Simulation summary

crystal	space group	system	method	result
MnPtO3	R-3	-	vdW-DF2	largest single-site spin moment (m$_{max}$) 4.342 μ_B
nickel zirconium titanium oxide (Ni$_2$ZrTiO$_6$)	R3	-	DSH	largest single-site spin moment (m$_{max}$) 1.842 μ_B
CoGe$_2$I$_6$	C2/m	-	PBEsol+SOC	largest single-site spin moment (m$_{max}$) 2.244 μ_B; magnitude of the largest atomic orbital magnetic moment 0.317 μ_B
strontium lanthanum iron oxide (Sr$_2$LaFeO$_6$)	Fm$\bar{3}$m	at the lattice parameters of Ba$_2$LaFeO$_6$	PBEsol	largest single-site spin moment (m$_{max}$) 2.364 μ_B